We ran r²SCAN+SOC on Nb10SnPb in C2/m, #12 (-2.25% uniaxial strain along [100]) and found that its D(E) averaged from about 0.4 eV below to about 0.4 eV above E_F is 0.789 states/eV per atom, its E(ε) − E(0) is 3.909 meV atom⁻¹ and its uniaxial tensile stress (negative in compression) is -3.107 GPa. When TlCdFBr2 in P21/m, #11 is calculated with DD-PBE0, the calculated band gap E_g is 4.83 eV. When Ga2Te2S in Cc, #9 is calculated with DFT-HSE06, the calculated band gap E_g is 2.16 eV. We ran r²SCANh on ScBiS3 in R3c, #161 (-1.6% uniaxial strain along [1-100]) and found that its calculated E_g^dir is 2.443 eV, its E(ε) − E(0) is 1.226 meV atom⁻¹ and its uniaxial tensile stress (negative in compression) is -1.036 GPa. When YScIn2N4 in R-3m, #166 is calculated with DFT-r2SCAN, the ΔH_f is -1.01 eV atom⁻¹. We ran DFT-PBEsol on TiRh4 in I4/mmm, #139 (on the lattice of CrRh4) and found that its D(E) averaged from about 0.2 eV below to about 0.2 eV above E_F is 1.143 states/eV per atom. When Ti2TaBi in P4/mmm, #123 is calculated with DFT-PBEsol (remark: without LO-TO splitting), the ω_max(Γ) is 239 cm-1. When GeSe2 (germanium(IV) selenide) in C2221, #20 (on the lattice of SiSe2) is calculated with DFT-HSE06, the calculated E_g^dir is 2.254 eV. In experiments on unstrained GeSe2 (P21/c), the band gap is 2.5 eV (crystalline). We ran SevenNet-0 (machine-learned potential) on Ni3Ag2Bi in P-6m2, #187 and found that its cell volume per atom is 17.3 Å³/atom. When Ga2AlN3 in P3m1 (-1.5% uniaxial strain along [0001]) is calculated with rVV10, the cell volume per atom is 11.5 Å³/atom. When In4S5Te in C2/m, #12 is calculated with DFT-r2SCAN, the cell volume per atom is 24.7 Å³/atom. When ScAgZnAl in F-43m, #216 (+3% biaxial strain in the (001) plane) is calculated with DFT (LDA) (remark: doubtful: the average over energy may be far from the value at the Fermi level itself, and can even change the other way), the D(E) averaged from about 0.2 eV below to about 0.2 eV above E_F is 0.319 states/eV per atom. When Rh5Ni in P4/mmm, #123 (+1% uniaxial strain along [001]) is calculated with MACE-MPA-0 (machine-learned potential) (remark: without LO-TO splitting), the ω_max(Γ) is 218 cm-1. When AgMgSn in I4mm, #107 is calculated with DFT-r2SCAN, the ΔH_f is -0.03 eV atom⁻¹. When Bi3SbSe2Te4 in R3m, #160 is calculated with HSE06+D3(BJ), the ΔH_f is -0.27 eV atom⁻¹. When AgAuC2N2S2 in Pmn21, #31 is calculated with DFT-HSE06 (remark: doubtful: the cell and its end members may not have kept one structure), the AgCNS–AuCNS mixing energy (Pnnm endmembers as reference) is 8.194 meV atom⁻¹.